First-principles data

* In1 La1 Pt4 in F-43m, No. 216: PBEsol + spin-orbit coupling highest phonon energy ħω_max 28 meV
* Mo1 Nb2 Sn1 in P4_2/mmc, No. 131: r²SCAN highest phonon energy ħω_max 33 meV
* Ba2P2Se6 in P21/c, electrons: PBEsol on HSE06 bands (remark: The mobility isn't shown to be converged with the carriers' mesh of wavevectors; The power factor isn't converged with the carriers' mesh of wavevectors) highest phonon energy ħω_max 59 meV
* Ge1 Hf1 in Fm-3m, No. 225: r²SCAN highest phonon energy ħω_max 29 meV
* pentaniobium trisilicide in I4/mcm, No. 140: r²SCAN highest phonon energy ħω_max 59 meV
* C1 Ru3 Sc1 in Pm-3m, No. 221: r²SCAN highest phonon energy ħω_max 91 meV
* L12 TiPt3 in Pm-3m: PBEsol + spin-orbit coupling highest phonon energy ħω_max 33 meV
* wurtzite magnesium telluride in P6_3mc, No. 186, hole transport: PBEsol on HSE06 bands + spin-orbit coupling highest phonon energy ħω_max 36 meV
* Ba1 Zn2 in C2/c, No. 15: r²SCAN highest phonon energy ħω_max 17 meV
* Ba2 Ir1 N2 Pt1 in Pmmm, No. 47: r²SCAN highest phonon energy ħω_max 100 meV
* As2 Sc3 in Pnma, No. 62: r²SCAN highest phonon energy ħω_max 35 meV
* Ge2 La1 Pd2 in I4/mmm, No. 139: r²SCAN highest phonon energy ħω_max 28 meV
* BaPtGe3 in I4mm: PBEsol + spin-orbit coupling highest phonon energy ħω_max 29 meV
* Ga2 Ni3 Y1 in P6/mmm, No. 191: r²SCAN highest phonon energy ħω_max 40 meV
* C15 Au2Bi: r²SCAN highest phonon energy ħω_max 22 meV
* Ni7 Zr2 in C2/m, No. 12: r²SCAN highest phonon energy ħω_max 48 meV
* α-germanium(II) sulfide, conduction-band electrons: PBEsol on HSE06 bands + spin-orbit coupling highest phonon energy ħω_max 41 meV
* Hf2 Pd1 in I4/mmm, No. 139: PBEsol + spin-orbit coupling highest phonon energy ħω_max 22 meV
* Al2 Ba1 Sn2 Sr2 in Immm, No. 71: r²SCAN highest phonon energy ħω_max 45 meV
* Ca3 Ga2 Pd2 in Pbcm, No. 57: GGA-PBEsol highest phonon energy ħω_max 27 meV
* Bi1 Ni1 Zr1 in F-43m, No. 216: r²SCAN highest phonon energy ħω_max 24 meV
* In1 Ni4 Y1 in F-43m, No. 216: r²SCAN highest phonon energy ħω_max 36 meV
* Ba1 Ge2 Ir1 Ru1 in I-4m2, No. 119: r²SCAN highest phonon energy ħω_max 34 meV
* InSiTe3 in P-31m, holes: PBEsol on HSE06 bands + spin-orbit coupling highest phonon energy ħω_max 60 meV